First-principles data

[ωB97M-V/SMD//B3LYP-D4] Sn(OH)–OSnOH in aqueous solution, reactant, before attack at the bond written as a dash: Sn(central)–O(leaving) Wiberg index = 0.79, charge of the central Sn in Knizia's intrinsic atomic orbital scheme = 1.14 e, leaving O atom charge (IAO) = -1.06 e, highest occupied orbital eigenvalue εH = -8.803 eV, ε_LUMO (orbital may be diffuse) = 0.065 eV
[ωB97M-V/SMD//B3LYP-D4] second intermediate in the aqueous cleavage of the Sn-O bond of Sn(OH)3-OSn(OH)3 (a cluster model of SnO2) by HO2⁻ (keeping its O-O bond), 3 further explicit waters, etchant at 1 mol/L, a path on which the metal first binds the new group; at this point: with the bond whole and a new group other than water on the metal: Sn(central)–O(leaving) Wiberg index = 0.39
[ωB97M-V/SMD//B3LYP-D4] 2nd TS for Sn-O cleavage with HF2⁻(aq) as the etching species and the Sn(OH)2F-OSn(OH)3 cluster standing in for SnO2, 3 further explicit waters, etchant at 1 mol/L, a path on which the metal first binds the new group; at this point: Sn-F forms and H transfer: Sn(central)–O(leaving) Wiberg index = 0.43, charge of the central Sn in Knizia's intrinsic atomic orbital scheme = 2.05 e, leaving O atom charge (IAO) = -0.86 e
[ωB97M-V/SMD//B3LYP-D4] intermediate of the Sn(OH)-OSnOH + HF reaction (SnO cluster model, Sn–O cleavage, in water), 3 further explicit waters, etchant at 1 mol/L, a path on which the metal first binds the new group; at this point: with the bond whole and a new group other than water on the metal: Sn(central)–O(leaving) Wiberg index = 0.45, charge of the central Sn in Knizia's intrinsic atomic orbital scheme = 1.14 e, leaving O atom charge (IAO) = -0.86 e, Wiberg bond order (WBO) of the new tin–fluorine bond = 0.45